Relaxed structures from a DFT study of interstitial O near the interface of amorphous HfO2 on amorphous SiO2

They can include metastable forms and reference structures, such as a clean host or a free molecule. Learned potentials proposed many of the starting structures, and made any amorphous part.

A periodic cell (Hf40O151Si35, charge -1, net moment 1 μB), relaxed in r2SCAN:
226
Lattice="11 0 0 0 11 0 0 0 24.3671" pbc="T T T"
O 7.034 3.671 0.064
Si 8.002 2.363 0.192
Hf 8.052 7.335 0.203
Hf 3.336 10.766 0.221
O 1.22 3.255 0.565
O 0.847 8.735 0.638
O 7.035 1.249 0.923
Hf 4.348 7.602 0.897
O 9.311 2.786 1.089
Hf 10.595 4.585 1.184
O 6.262 8.004 1.234
O 1.664 0.285 1.278
O 9.059 8.695 1.441
Hf 10.843 10.427 1.441
O 8.708 5.8 1.521
Hf 7.284 10.086 1.502
O 3.501 9.302 1.848
O 4.011 0.907 1.855
O 9.013 0.141 2.018
Hf 2.261 2.121 2.082
O 0.635 5.869 2.29
O 4.16 3.388 2.511
O 3.452 6.711 2.457
Hf 5.666 1.962 2.691
O 0.153 1.391 2.914
O 5.875 10.813 2.923
O 7.386 3.017 2.988
O 0.208 9.151 3.044
Hf 9.233 1.882 3.156
Hf 1.633 7.624 3.207
O 9.82 4.103 3.253
Hf 7.905 4.981 3.271
O 7.552 9.118 3.322
O 1.504 3.469 3.397
Hf 9.355 8.296 3.469
Hf 3.75 10.462 3.489
Hf 4.02 5.099 3.68
O 5.99 5.503 3.653
O 2.557 1.02 3.911
O 8.202 0.596 4.407
Hf 0.375 4.994 4.353
O 8.397 6.656 4.374
O 10.946 7.106 4.437
O 2.78 8.759 4.402
O 5.356 1.706 4.612
O 2.198 5.986 4.568
Hf 6.713 10.079 4.874
Hf 1.123 1.994 4.987
O 9.969 2.337 5.241
O 4.734 10.142 5.169
O 3.86 3.89 5.3
O 9.295 9.087 5.381
O 7.629 4.412 5.5
O 6.202 8.142 5.489
O 0.276 0.183 5.585
O 4.481 6.27 5.585
O 1.261 3.892 5.816
Hf 6.541 6.198 5.809
O 10.154 5.267 6.047
Hf 4.155 8.35 6.12
Hf 9.188 0.391 6.174
Hf 4.463 2.225 6.324
Hf 9.846 7.271 6.252
O 2.437 1.691 6.576
Hf 2.752 5.169 6.591
Hf 9.046 3.6 6.667
O 7.327 10.634 6.706
O 8.078 6.823 7.108
O 0.46 8.085 7.146
O 2.843 9.649 7.071
Hf 0.929 10.095 7.075
O 8.341 1.827 7.304
O 4.856 0.534 7.449
O 3.155 7.017 7.478
O 5.864 2.904 7.604
O 10.094 10.567 7.835
O 3.397 3.741 7.942
O 5.057 8.814 7.89
O 1.205 5.524 7.967
O 5.878 5.814 8.033
O 0.038 2.984 8.065
Hf 6.648 0.868 8.331
Hf 1.888 2.23 8.526
O 1.596 0.208 8.622
O 8.805 4.296 8.566
Hf 1.615 7.4 8.801
Hf 3.722 10.452 8.845
Hf 7.805 6.142 9.02
Hf 5.138 4.024 9.236
Hf 10.863 4.63 9.248
O 9.835 6.526 9.249
Hf 4.864 7.485 9.342
O 7.992 10.609 9.352
O 3.544 1.51 9.485
O 3.096 8.556 9.598
O 0.366 8.879 9.668
O 6.932 7.753 9.768
O 5.606 10.665 9.779
Hf 10.05 10.653 9.848
O 3.838 5.822 9.941
O 8.898 1.469 9.967
O 6.191 2.28 10.042
O 6.824 4.797 10.244
O 1.474 3.558 10.269
O 1.103 6.202 10.46
Hf 7.987 3.144 10.712
O 0.204 0.919 10.848
Hf 7.06 9.56 10.865
O 4.091 3.64 11.038
O 9.934 3.768 10.96
Hf 10.416 7.602 10.98
O 9.189 9.222 11.054
O 5.06 8.442 11.247
Hf 4.249 1.616 11.402
Hf 2.663 5.049 11.434
O 3.584 10.642 11.398
Hf 0.36 2.577 11.832
O 8.9 6.519 11.834
Si 4.106 9.356 12.205
O 7.356 10.997 12.17
O 2.452 1.948 12.377
O 7.833 2.58 12.557
O 0.48 7.602 12.611
O 7.244 8.215 12.904
O 5.449 1.608 12.957
O 1.01 4.319 13.02
O 3.481 5.891 13.029
Si 7.02 1.271 13.09
O 2.939 8.628 13.073
Si 8.342 7.031 13.242
O 5.188 9.782 13.389
O 0.326 1.809 13.69
Si 1.873 1.398 13.823
O 2.022 10.831 14.012
O 7.657 5.854 14.118
Si 6.164 8.692 14.066
Si 0.069 7.512 14.15
O 9.458 7.734 14.202
O 9.626 4.186 14.348
Si 4.333 6.067 14.377
O 5.358 7.338 14.379
Si 2.288 9.31 14.396
Si 0.237 4.536 14.463
O 7.479 0.949 14.611
O 5.073 4.636 14.626
O 0.431 6.1 14.821
O 2.76 2.132 14.937
O 0.913 8.651 14.919
Si 8.362 4.819 15.154
O 7.054 9.381 15.237
O 3.337 9.256 15.627
Si 7.647 10.832 15.739
O 0.675 3.786 15.833
O 7.219 3.832 15.777
O 3.523 6.332 15.782
Si 5.601 3.913 15.979
O 4.962 2.446 16.252
O 9.181 10.838 16.297
Si 3.422 1.984 16.395
O 8.984 5.628 16.415
O 0.325 1.346 16.871
O 6.758 0.238 17.023
O 3.212 0.499 16.96
Si 0.909 2.867 17.128
Si 3.361 9.917 17.092
Si 4.295 6.23 17.211
O 5.04 4.778 17.253
O 2.51 2.88 17.395
O 5.546 7.247 17.389
Si 10.018 0.581 17.475
O 4.768 9.683 17.79
Si 8.971 5.713 18.015
O 2.321 9.153 18.068
Si 6.162 10.326 18.191
O 9.157 1.728 18.263
O 3.242 6.617 18.38
O 0.19 3.376 18.496
O 10.313 6.441 18.531
O 7.084 9.041 18.543
O 7.767 6.566 18.576
Si 6.521 7.523 18.648
O 10.405 10.514 18.635
O 8.745 4.26 18.669
Si 9.702 3.039 19.056
Si 2.621 7.941 19.112
O 5.976 0.234 19.495
O 1.261 7.531 19.809
Si 10.716 7.162 19.916
O 5.834 7.194 20.074
Si 9.901 10.141 20.133
O 9.898 8.53 20.237
O 3.603 8.466 20.306
O 8.421 10.709 20.436
Si 7.024 0.472 20.684
O 9.668 2.857 20.678
O 7.214 2.059 20.802
O 10.495 6.122 21.145
Si 4.689 7.59 21.138
O 10.884 10.844 21.22
Si 8.355 2.839 21.636
O 3.913 6.286 21.701
O 7.796 4.309 21.994
O 6.339 10.933 22.03
O 5.42 8.465 22.311
O 0.972 1.852 22.608
Si 0.41 0.311 22.671
O 5.198 4.234 22.657
Si 10.651 6.559 22.702
O 1.011 7.501 22.684
O 2.584 4.107 22.766
Si 3.865 5.142 22.869
O 8.558 2.041 23.048
Si 6.161 9.712 23.041
O 1.718 10.273 22.984
Si 6.688 4.625 23.15
O 9.406 7.433 23.168
Si 1.972 2.79 23.505
O 6.788 6.15 23.582
Si 1.592 8.675 23.596
O 10.757 5.309 23.734
O 3.197 8.61 23.843
O 7.533 9.334 23.811
O 10.442 0.018 23.901
O 3.121 1.787 24.056
O 3.925 5.916 24.276
O 5.289 10.265 24.304

A periodic cell (Hf40O151Si35, charge -1, net moment 1 μB), relaxed in r2SCAN:
226
Lattice="11 0 0 0 11 0 0 0 24.3671" pbc="T T T"
O 7.051 3.689 0.07
Si 8.014 2.378 0.202
Hf 8.066 7.353 0.211
Hf 3.353 10.793 0.227
O 1.239 3.281 0.565
O 0.861 8.773 0.654
O 7.037 1.271 0.94
Hf 4.358 7.633 0.899
O 9.326 2.798 1.095
Hf 10.606 4.609 1.193
O 6.273 8.021 1.244
O 1.683 0.328 1.264
O 8.722 5.818 1.523
O 9.053 8.717 1.458
Hf 7.281 10.095 1.515
Hf 10.862 10.478 1.459
O 4.033 0.933 1.858
O 3.509 9.335 1.865
O 9.01 0.154 2.018
Hf 2.288 2.151 2.071
O 0.658 5.892 2.289
O 3.452 6.738 2.449
O 4.173 3.421 2.517
Hf 5.681 1.994 2.687
O 0.146 1.36 2.915
O 7.392 3.06 2.982
O 5.865 10.827 2.953
Hf 9.237 1.904 3.148
O 0.228 9.192 3.058
Hf 1.641 7.656 3.214
O 9.825 4.129 3.252
Hf 7.914 5.019 3.289
O 7.539 9.144 3.346
O 1.492 3.467 3.385
Hf 9.36 8.351 3.479
Hf 3.773 10.489 3.513
Hf 4.033 5.146 3.676
O 5.993 5.561 3.661
O 2.563 1.032 3.89
Hf 0.393 5.004 4.347
O 8.194 0.617 4.396
O 8.409 6.711 4.376
O 10.951 7.133 4.42
O 2.837 8.767 4.419
O 5.398 1.749 4.615
O 2.202 6.007 4.563
Hf 6.704 10.12 4.903
Hf 1.145 1.987 4.994
O 9.995 2.337 5.205
O 3.905 3.934 5.303
O 4.717 10.244 5.264
O 9.297 9.14 5.393
O 7.632 4.464 5.475
O 6.169 8.199 5.546
O 4.453 6.34 5.578
O 0.32 0.196 5.699
O 1.298 3.894 5.799
Hf 6.514 6.236 5.822
O 10.169 5.28 6.023
Hf 9.211 0.409 6.139
Hf 9.839 7.278 6.225
Hf 4.13 8.415 6.167
Hf 4.525 2.297 6.317
O 2.507 1.699 6.542
Hf 9.041 3.604 6.631
Hf 2.765 5.201 6.59
O 7.311 10.67 6.729
O 8.081 6.846 7.093
O 0.438 8.085 7.143
O 2.794 9.663 7.149
O 8.316 1.851 7.194
Hf 0.863 10.105 7.247
O 3.188 7.031 7.541
O 4.898 0.583 7.625
O 5.848 3.032 7.571
O 3.376 3.77 7.926
O 1.199 5.529 7.939
O 10.016 10.653 7.891
O 0.05 2.971 7.998
O 5.858 5.875 7.976
O 5.02 8.921 8.003
Hf 1.904 2.256 8.45
O 8.822 4.274 8.528
Hf 6.917 0.714 8.561
O 1.619 0.255 8.726
Hf 1.56 7.38 8.813
Hf 7.793 6.119 8.987
Hf 3.683 10.382 8.972
Hf 5.123 3.997 9.248
Hf 10.86 4.597 9.234
O 3.658 1.509 9.326
O 9.816 6.483 9.273
Hf 4.818 7.404 9.313
O 7.845 10.074 9.274
O 0.275 8.88 9.631
O 8.537 1.401 9.713
O 3.027 8.49 9.651
O 6.847 7.597 9.858
Hf 9.79 10.583 9.901
O 6.109 2.297 10.043
O 3.846 5.748 9.965
O 5.589 10.787 10.035
O 1.477 3.477 10.216
O 6.838 4.743 10.168
O 1.097 6.148 10.454
Hf 8.034 3.083 10.607
O 10.874 0.848 10.941
O 9.967 3.724 10.911
O 4.066 3.552 11.045
Hf 10.394 7.555 11.006
Hf 6.973 9.409 10.965
O 9.129 9.091 11.143
O 4.987 8.371 11.211
Hf 4.397 1.526 11.29
O 3.482 10.579 11.318
Hf 2.65 4.962 11.448
Hf 0.369 2.494 11.801
O 8.95 6.44 11.928
O 7.529 10.92 12.138
Si 4.045 9.314 12.152
O 2.464 1.846 12.277
O 7.926 2.51 12.466
O 0.493 7.634 12.611
O 5.545 1.507 12.865
O 7.227 8.142 12.925
Si 7.132 1.205 13.014
O 1.012 4.286 12.967
O 3.47 5.838 13.023
O 2.937 8.598 13.088
Si 8.367 7.003 13.303
O 5.214 9.751 13.261
O 0.383 1.792 13.679
Si 1.934 1.375 13.763
O 2.069 10.814 14.035
Si 0.085 7.511 14.149
Si 6.13 8.668 14.051
O 7.672 5.868 14.223
O 9.475 7.753 14.237
O 9.619 4.152 14.297
Si 0.231 4.506 14.407
Si 4.311 6.036 14.374
O 5.303 7.335 14.376
Si 2.311 9.291 14.417
O 7.527 0.929 14.566
O 5.093 4.63 14.633
O 0.43 6.07 14.763
O 2.828 2.146 14.856
O 0.945 8.621 14.948
Si 8.395 4.769 15.176
O 7.003 9.388 15.213
O 3.387 9.23 15.628
Si 7.633 10.829 15.715
O 0.674 3.761 15.777
O 7.231 3.806 15.802
O 3.485 6.288 15.771
Si 5.613 3.915 15.994
Si 3.411 1.987 16.347
O 4.954 2.459 16.277
O 9.151 10.816 16.321
O 9.106 5.491 16.439
O 3.164 0.496 16.889
O 0.288 1.346 16.858
O 6.725 0.26 16.979
Si 0.881 2.865 17.089
Si 3.358 9.924 17.082
Si 4.255 6.229 17.203
O 2.483 2.872 17.345
O 5.065 4.811 17.255
O 5.441 7.32 17.383
Si 9.988 0.588 17.48
O 4.739 9.765 17.844
Si 8.967 5.701 18.02
O 2.317 9.136 18.041
Si 6.161 10.372 18.181
O 9.132 1.748 18.26
O 0.158 3.401 18.449
O 3.19 6.582 18.374
O 7.702 6.571 18.382
O 7.07 9.068 18.504
O 10.266 6.481 18.565
Si 6.491 7.553 18.591
O 10.393 10.54 18.652
O 8.723 4.292 18.765
Si 9.691 3.052 19.062
Si 2.612 7.932 19.096
O 6.017 0.286 19.483
O 1.249 7.562 19.814
Si 10.706 7.191 19.939
O 5.875 7.209 20.05
Si 9.906 10.169 20.155
O 3.621 8.451 20.271
O 9.893 8.559 20.271
O 8.427 10.731 20.468
Si 7.035 0.503 20.697
O 9.694 2.841 20.684
O 7.226 2.089 20.825
Si 4.719 7.6 21.111
O 10.504 6.147 21.166
O 10.899 10.872 21.232
Si 8.384 2.852 21.649
O 3.95 6.296 21.685
O 7.84 4.327 22.01
O 6.33 10.956 22.032
O 5.433 8.486 22.288
O 0.997 1.878 22.61
Si 0.428 0.341 22.681
O 5.228 4.252 22.657
Si 10.671 6.584 22.72
O 1.032 7.523 22.703
O 2.612 4.134 22.768
Si 3.897 5.165 22.864
Si 6.171 9.726 23.037
O 1.733 10.299 22.99
O 8.572 2.049 23.061
Si 6.716 4.643 23.152
O 9.433 7.464 23.193
Si 1.996 2.818 23.506
O 6.813 6.17 23.578
Si 1.603 8.706 23.61
O 10.774 5.329 23.743
O 7.542 9.35 23.812
O 10.461 0.053 23.914
O 3.209 8.641 23.853
O 3.149 1.82 24.062
O 3.956 5.95 24.267
O 5.304 10.268 24.312

A periodic cell (Hf40O151Si35, net moment 2 μB), relaxed in r2SCAN:
226
Lattice="11 0 0 0 11 0 0 0 24.3671" pbc="T T T"
O 7.015 3.674 0.084
Si 7.987 2.368 0.2
Hf 8.027 7.342 0.163
Hf 3.278 10.753 0.25
O 0.772 8.694 0.533
O 1.179 3.261 0.578
O 7.021 1.248 0.939
Hf 4.32 7.601 0.912
O 9.296 2.799 1.096
Hf 10.592 4.617 1.183
O 6.235 8.003 1.23
O 1.581 0.264 1.296
Hf 10.786 10.324 1.331
O 9.047 8.706 1.407
O 8.7 5.821 1.509
Hf 7.27 10.085 1.495
O 3.964 0.883 1.88
O 3.411 9.275 1.897
O 9.032 0.144 2
Hf 2.214 2.111 2.088
O 0.627 5.895 2.313
O 4.173 3.375 2.5
O 3.448 6.703 2.491
Hf 5.655 1.952 2.677
O 5.848 10.788 2.924
O 0.184 1.52 2.987
O 7.381 2.999 3.002
O 0.205 9.111 2.993
Hf 9.238 1.886 3.141
Hf 7.895 4.969 3.236
Hf 1.653 7.637 3.249
O 9.821 4.123 3.258
O 7.551 9.113 3.3
O 1.579 3.533 3.412
Hf 9.345 8.258 3.437
Hf 3.731 10.467 3.518
Hf 3.999 5.065 3.676
O 5.976 5.468 3.656
O 2.553 1.026 3.948
O 8.362 6.638 4.345
O 8.204 0.583 4.399
Hf 0.374 5.012 4.364
O 10.937 7.113 4.459
O 2.751 8.783 4.493
O 5.346 1.681 4.603
O 2.197 5.997 4.613
Hf 6.705 10.075 4.852
Hf 1.098 2.014 4.977
O 4.719 10.163 5.212
O 9.949 2.35 5.254
O 3.85 3.866 5.313
O 9.267 9.071 5.324
O 7.645 4.408 5.507
O 6.181 8.153 5.475
O 0.251 0.196 5.589
O 4.496 6.266 5.591
O 1.26 3.884 5.836
Hf 6.558 6.2 5.763
O 10.164 5.3 6.082
Hf 9.184 0.368 6.154
Hf 4.16 8.362 6.151
Hf 4.434 2.176 6.303
Hf 9.875 7.328 6.269
O 2.39 1.613 6.625
Hf 2.776 5.165 6.589
Hf 9.07 3.624 6.66
O 7.309 10.646 6.699
O 8.086 6.839 7.089
O 0.529 8.106 7.12
Hf 0.925 10.156 7.098
O 8.403 1.818 7.345
O 2.828 9.668 7.277
O 4.848 0.548 7.509
O 5.87 2.903 7.514
O 3.209 7.009 7.484
O 9.971 10.277 7.724
O 5.098 8.788 7.913
O 3.417 3.707 7.956
O 1.258 5.537 7.986
O 5.915 5.794 8.048
O 0.038 3.064 8.054
Hf 6.685 0.91 8.277
Hf 1.853 2.256 8.512
O 8.808 4.301 8.598
O 1.073 0.378 8.709
Hf 1.68 7.43 8.765
Hf 7.856 6.17 8.996
Hf 3.89 10.377 8.964
Hf 5.2 4.024 9.175
O 9.886 6.566 9.215
Hf 10.887 4.675 9.252
Hf 4.942 7.449 9.369
O 3.414 1.368 9.532
O 8.131 10.86 9.469
O 9.248 1.666 9.744
O 7.002 7.78 9.745
O 3.18 8.493 9.666
O 0.473 8.895 9.684
O 5.765 10.591 9.72
Hf 10.192 10.617 9.736
O 6.333 2.316 9.905
O 3.9 5.79 9.931
O 1.427 3.53 10.323
O 6.847 4.843 10.27
O 1.159 6.214 10.452
Hf 8.024 3.226 10.653
Hf 7.191 9.565 10.871
O 4.09 3.591 10.964
O 9.929 3.936 11.013
Hf 10.494 7.59 10.986
O 9.265 9.208 10.952
O 10.78 0.941 11.154
O 5.149 8.413 11.266
O 3.673 10.586 11.344
Hf 2.711 5.063 11.389
Hf 4.073 1.627 11.473
O 8.944 6.559 11.811
Hf 0.255 2.715 11.956
Si 4.171 9.314 12.208
O 7.387 10.971 12.201
O 2.313 1.913 12.405
O 7.889 2.54 12.466
O 0.508 7.564 12.645
O 5.457 1.629 12.847
O 7.298 8.243 12.89
O 3.512 5.895 12.99
Si 7.026 1.283 13.051
O 0.997 4.328 13.106
O 2.967 8.635 13.063
Si 8.374 7.037 13.226
O 5.215 9.795 13.392
O 0.242 1.866 13.79
Si 1.758 1.37 13.884
O 1.893 10.794 13.931
O 7.669 5.846 14.063
Si 6.209 8.71 14.055
Si 0.085 7.496 14.187
O 9.476 7.724 14.209
Si 4.362 6.086 14.349
O 5.399 7.348 14.335
O 9.626 4.196 14.402
Si 2.284 9.312 14.378
O 7.412 1 14.599
Si 0.231 4.545 14.557
O 5.073 4.641 14.594
O 0.432 6.104 14.901
O 0.944 8.626 14.944
O 2.732 2.039 14.959
Si 8.338 4.847 15.159
O 7.091 9.41 15.217
O 3.348 9.343 15.589
Si 7.646 10.878 15.719
O 7.206 3.839 15.756
O 3.562 6.373 15.753
O 0.67 3.789 15.913
Si 5.589 3.907 15.949
O 4.961 2.433 16.192
O 9.19 10.909 16.241
Si 3.434 1.965 16.411
O 8.897 5.7 16.415
O 0.361 1.331 16.904
O 6.769 0.234 17.026
O 3.264 0.504 17.041
Si 3.386 9.916 17.092
Si 0.935 2.85 17.19
O 5.007 4.751 17.222
Si 4.318 6.229 17.193
O 2.542 2.884 17.403
O 5.61 7.19 17.382
Si 10.024 0.579 17.465
O 4.804 9.621 17.748
Si 8.96 5.714 18.019
O 2.336 9.143 18.044
Si 6.183 10.289 18.175
O 9.179 1.713 18.281
O 3.271 6.626 18.358
O 10.316 6.438 18.498
O 7.119 9.012 18.521
O 0.232 3.335 18.57
O 8.782 4.233 18.613
O 10.36 10.463 18.591
O 7.778 6.524 18.689
Si 6.542 7.501 18.668
Si 9.718 3.025 19.076
Si 2.623 7.933 19.095
O 5.973 0.179 19.489
O 1.26 7.504 19.77
Si 10.715 7.146 19.892
O 5.813 7.219 20.081
Si 9.889 10.122 20.109
O 9.907 8.514 20.238
O 3.575 8.462 20.312
O 8.413 10.681 20.454
Si 7.01 0.442 20.682
O 9.641 2.864 20.695
O 7.198 2.031 20.793
O 10.48 6.101 21.118
Si 4.663 7.591 21.144
O 10.9 10.856 21.155
Si 8.32 2.824 21.637
O 3.898 6.28 21.71
O 7.751 4.29 21.994
O 6.306 10.928 22.032
O 5.379 8.461 22.33
Si 0.403 0.312 22.617
O 0.959 1.855 22.6
O 1.012 7.493 22.606
O 5.163 4.221 22.687
Si 10.645 6.558 22.669
O 2.559 4.107 22.789
Si 3.839 5.142 22.883
Si 6.112 9.717 23.048
O 1.712 10.276 22.952
O 8.524 2.036 23.057
O 9.395 7.428 23.144
Si 6.657 4.613 23.158
Si 1.937 2.792 23.519
Si 1.578 8.666 23.527
O 6.766 6.143 23.576
O 10.763 5.332 23.732
O 7.493 9.34 23.812
O 10.411 10.998 23.825
O 3.166 8.614 23.861
O 3.065 1.784 24.113
O 3.898 5.925 24.289
O 5.24 10.266 24.317

A periodic cell (Hf40O151Si35, charge -2), relaxed in r2SCAN:
226
Lattice="11 0 0 0 11 0 0 0 24.3671" pbc="T T T"
O 7.057 3.681 0.052
Si 8.015 2.367 0.195
Hf 8.079 7.336 0.214
Hf 3.372 10.785 0.213
O 1.264 3.251 0.561
O 0.861 8.756 0.621
O 7.043 1.258 0.92
Hf 4.364 7.61 0.906
O 9.334 2.79 1.074
O 1.695 0.302 1.235
Hf 10.609 4.594 1.188
O 6.284 7.998 1.229
O 9.074 8.704 1.439
Hf 10.87 10.455 1.443
O 8.736 5.8 1.512
Hf 7.301 10.095 1.504
O 3.527 9.311 1.848
O 4.029 0.92 1.853
O 9.025 0.15 1.992
Hf 2.27 2.115 2.098
O 0.666 5.862 2.284
O 4.17 3.391 2.529
O 3.468 6.71 2.453
Hf 5.684 1.974 2.718
O 0.169 1.353 2.857
O 5.885 10.82 2.928
O 7.408 3.032 2.969
O 0.246 9.163 3.03
Hf 9.265 1.895 3.139
O 9.839 4.109 3.237
Hf 1.661 7.625 3.219
Hf 7.917 4.996 3.301
O 7.57 9.13 3.323
O 1.507 3.444 3.416
Hf 9.385 8.318 3.464
Hf 3.776 10.461 3.499
Hf 4.032 5.1 3.706
O 5.998 5.522 3.665
O 2.567 1.004 3.903
O 8.224 0.603 4.369
Hf 0.394 4.987 4.358
O 8.436 6.689 4.354
O 10.973 7.113 4.423
O 2.829 8.755 4.4
O 5.412 1.735 4.636
O 2.208 5.986 4.562
Hf 6.733 10.086 4.885
Hf 1.189 1.993 5.036
O 10.032 2.336 5.197
O 4.755 10.179 5.195
O 3.888 3.907 5.324
O 9.347 9.113 5.363
O 7.663 4.451 5.457
O 6.202 8.153 5.503
O 4.462 6.31 5.589
O 0.344 0.185 5.653
O 1.294 3.905 5.829
Hf 6.519 6.206 5.84
O 10.171 5.276 6.026
Hf 9.238 0.391 6.116
Hf 9.858 7.274 6.233
Hf 4.161 8.393 6.155
Hf 4.577 2.257 6.394
O 2.513 1.713 6.586
Hf 9.056 3.585 6.647
Hf 2.769 5.19 6.613
O 7.408 10.582 6.692
O 8.288 1.832 7.141
O 8.093 6.835 7.09
O 2.848 9.716 7.064
O 0.457 8.09 7.156
Hf 0.911 10.106 7.197
O 4.99 0.606 7.548
O 3.167 7.047 7.52
O 5.865 3.152 7.577
O 5.063 8.88 7.935
O 10.061 10.662 7.862
O 0.017 2.991 8.019
O 3.36 3.778 7.97
O 1.194 5.548 7.968
O 5.848 5.911 7.993
Hf 6.878 0.649 8.473
Hf 1.892 2.264 8.504
O 8.796 4.283 8.523
O 1.623 0.245 8.678
Hf 1.584 7.408 8.835
Hf 3.753 10.507 8.85
Hf 7.768 6.124 8.991
Hf 10.835 4.624 9.24
O 7.879 10.048 9.236
Hf 5.104 4.026 9.267
O 9.786 6.5 9.291
Hf 4.805 7.468 9.325
O 3.53 1.55 9.47
O 3.052 8.595 9.586
O 0.274 8.886 9.644
O 8.502 1.389 9.679
O 6.833 7.601 9.884
Hf 9.802 10.607 9.862
O 5.601 10.723 9.942
O 3.798 5.819 9.971
O 6.042 2.31 10.067
O 6.826 4.752 10.18
O 1.435 3.532 10.252
O 1.076 6.199 10.473
Hf 7.988 3.054 10.579
O 10.878 0.905 10.895
O 9.914 3.749 10.912
Hf 6.982 9.426 10.93
Hf 10.379 7.585 11.008
O 4.034 3.636 11.102
O 9.141 9.148 11.159
O 4.979 8.411 11.253
Hf 4.318 1.604 11.35
O 3.529 10.653 11.408
Hf 2.619 5.022 11.463
Hf 0.313 2.542 11.808
O 8.93 6.471 11.93
O 7.435 10.927 12.145
Si 4.054 9.365 12.196
O 2.405 1.9 12.323
O 7.923 2.495 12.453
O 0.464 7.635 12.633
O 5.515 1.569 12.919
O 7.209 8.163 12.936
Si 7.089 1.225 13.023
O 0.975 4.319 12.993
O 3.431 5.885 13.061
O 2.909 8.639 13.092
Si 8.341 7.019 13.302
O 5.182 9.771 13.355
O 0.313 1.829 13.696
Si 1.859 1.399 13.787
Si 6.126 8.68 14.075
O 1.973 10.835 14.056
O 7.641 5.871 14.207
Si 0.052 7.518 14.167
O 9.595 4.163 14.334
O 9.442 7.755 14.258
Si 0.205 4.524 14.433
Si 4.293 6.063 14.395
O 5.305 7.344 14.409
Si 2.262 9.316 14.415
O 7.527 0.933 14.567
O 5.06 4.644 14.645
O 0.396 6.085 14.805
O 2.769 2.136 14.894
O 0.911 8.629 14.965
Si 8.359 4.791 15.18
O 7.018 9.383 15.238
O 3.337 9.259 15.63
Si 7.641 10.834 15.712
O 0.656 3.781 15.806
O 7.206 3.814 15.802
O 3.487 6.312 15.808
Si 5.589 3.915 15.991
O 4.94 2.453 16.262
O 9.165 10.819 16.308
Si 3.398 1.988 16.363
O 9.034 5.546 16.446
O 3.18 0.507 16.943
O 0.302 1.348 16.862
O 6.746 0.264 16.99
Si 0.883 2.871 17.102
Si 3.355 9.929 17.088
Si 4.277 6.229 17.225
O 5.044 4.788 17.271
O 2.484 2.885 17.365
O 5.507 7.274 17.388
Si 10 0.582 17.471
O 4.762 9.724 17.795
Si 8.973 5.701 18.036
O 2.327 9.155 18.071
Si 6.166 10.356 18.168
O 9.139 1.736 18.256
O 3.233 6.609 18.404
O 0.167 3.388 18.471
O 7.751 6.581 18.509
O 7.083 9.062 18.509
O 10.303 6.448 18.554
Si 6.515 7.547 18.621
O 10.402 10.528 18.638
O 8.729 4.273 18.741
Si 9.694 3.037 19.062
Si 2.626 7.948 19.12
O 5.999 0.258 19.479
O 1.26 7.555 19.815
Si 10.718 7.174 19.931
O 5.857 7.219 20.062
Si 9.91 10.154 20.14
O 9.898 8.542 20.245
O 3.616 8.473 20.306
O 8.428 10.715 20.442
Si 7.032 0.481 20.682
O 9.688 2.827 20.68
O 7.224 2.067 20.806
Si 4.711 7.601 21.133
O 10.51 6.133 21.157
O 10.9 10.858 21.215
Si 8.375 2.832 21.64
O 3.939 6.29 21.685
O 7.832 4.31 21.987
O 6.339 10.932 22.02
O 5.441 8.47 22.304
O 0.998 1.863 22.599
O 5.231 4.247 22.639
Si 0.438 0.322 22.667
Si 10.683 6.568 22.715
O 1.045 7.506 22.682
O 2.616 4.114 22.758
Si 3.896 5.15 22.86
O 8.565 2.032 23.049
Si 6.187 9.713 23.041
O 1.744 10.279 22.96
Si 6.72 4.636 23.139
O 9.441 7.444 23.183
Si 2.011 2.79 23.498
O 6.825 6.162 23.558
Si 1.617 8.691 23.59
O 10.791 5.311 23.731
O 3.222 8.623 23.841
O 7.561 9.338 23.802
O 10.467 0.033 23.893
O 3.176 1.779 23.996
O 3.958 5.929 24.262
O 5.325 10.263 24.31
